organosilica glass (SiCOH) with Si:CH3 = 3:2 (model composition Si27C18O45H54), one Kr atom, closest guest–host pair Kr···H at 2.74 Å, in one cell's bottleneck centred 1.54 Å from the nearest atom of the glass without the guest by PBE0-D3(BJ) on r2SCAN+rVV10 geometries (remark: not checked against measurements; the glass is a bond-switching model) -> barrier to permeation (highest point of the easiest path through the glass, relative to the free gas) 0.71 eV, barrier to diffusion (highest point of the easiest path through the glass, relative to the lowest site) 0.84 eV
Cu3Au intermetallic (Pm-3m, no. 221), shear displacement of 1/2[1-10] across the (111) slip plane, slip between atomic layers 2.12 Å apart, 2% in-plane biaxial tension by PBEsol on r2SCAN geometries (remark: not checked against measurements) -> unstable stacking fault energy (also relaxed sideways) 332 mJ/m²
InGaZnO4 quenched into the amorphous state at 270 K ps⁻¹, Zn atom (bonded to 4 O at 1.90 to 2.01 Å) (the lower in coupling of 2 such), non-defective cell, melt-quench realization 5 by r2SCAN with semicore states (remark: such values missed their lab check; a learned potential made the glass) -> quadrupole coupling C_Q of ⁶⁷Zn -17.5 MHz
dissociation of [Cr(H2O)6]³⁺ into [Cr(OH)(H2O)5]²⁺ and H⁺ in water by r2SCAN-D4/SMD//B3LYP-D4 with 12 explicit outer waters (remark: the same calculation in ωB97M-V/SMD missed its lab check; the method's mean absolute error on like measurements is 2.6 log units) -> pKa at 25 °C 0.3
wurtzite AlN (P63mc), Cl on N's site, charge +2 by DFT-PBEsol -> distance from Cl to Al (the 3 nearest Al) 2.27 Å, stretching force constant between Cl and Al (the 3 nearest Al) 5.2 eV/Å², distance from Cl to Al (the 4th nearest Al) 2.44 Å, stretching force constant between Cl and Al (the 4th nearest Al) 1.7 eV/Å²
gas-phase reaction ZrCl3(dmp) → ZrCl3 + dmp, dmp: 3-dimethylaminopropyl by CCSD(T)//PBE0-D3(BJ) (remark: not checked against measurements) -> bond dissociation enthalpy at 298 K 375.9 kJ/mol
pristine W(110), reaction SiMe3(NEt2) → C7H18NSi* + H* (by C-H scission; SiMe3(NEt2) = (diethylamino)trimethylsilane), slab cell with a surface area of 1.13 nm² by r2SCAN+rVV10 (remark: not checked against measurements) -> reaction energy (from the separated reactants to the adsorbed products, with the surface annealed) -2.36 eV
hydrogenated amorphous silicon, with 10% H (modelled as H12Si108), reaction Si-Si + H2O → Si-OH + H-Si of one molecule with one Si-Si bond, at one 2.34 Å bond picked as typical, with the attacked Si bonded to 4 Si, and the leaving Si to 4 Si at angles of 106°, 106° and 109° to the bond by r2SCAN+rVV10 (remark: this method missed its lab check on reaction energies; a learned potential made the glass; other bonds change too; some cells of the glass have a lower form) -> free energy of reaction (each gas at 1 bar, 25 °C) 1.86 eV, free energy of reaction (each gas at 1 bar, 400 °C) 2.43 eV, free energy of reaction (each gas at 1 bar, 900 °C) 3.14 eV
the reaction SiClN(CH3)2* → SiN(CH3)2* + Cl* on Ru/Si-terminated CsCl-type RuSi(110) by rev-vdW-DF2 (remark: not checked against measurements) -> reaction energy (each species adsorbed separately) 0.56 eV
amorphous indium gallium zinc oxide with an atomic ratio of In:Ga:Zn = 4:2:3, O atom (bonded to 1 In and 2 Ga; 3.80 Å from the defect) at an O vacancy holding two H (charge +2; as one H on metal and a hydroxyl; the missing O was bonded to 2 In and 2 Ga; nearest metals Ga at 1.8 Å, Ga at 2.2 Å, In at 2.4 Å, In at 2.5 Å and Zn at 3.5 Å) by HSE06 on r2SCAN geometries (remark: such values missed their lab check; a learned potential made the glass) -> quadrupole coupling C_Q of ¹⁷O -3.20 MHz
cobalt disilicide (Fm-3m, no. 225), [100](001) slip, glide plane in the 1.33 Å interlayer gap by LDA on r2SCAN geometries (remark: not checked against measurements) -> unstable stacking fault energy (relaxed only along the normal) 2066 mJ/m²
CuAu-I ordered InGaAs2 (P-4m2, no. 115), substitutional Ir on the Ga site (IrGa), spin magnetic moments of 0 and 1 μB in charge states +2 and +1, respectively by DD-r2SCAN (remark: such values missed their lab check) -> vertical emission energy if radiative (electron capture at charge +2) 0.43 eV, vertical photoionization energy (hole release from charge +2) 0.22 eV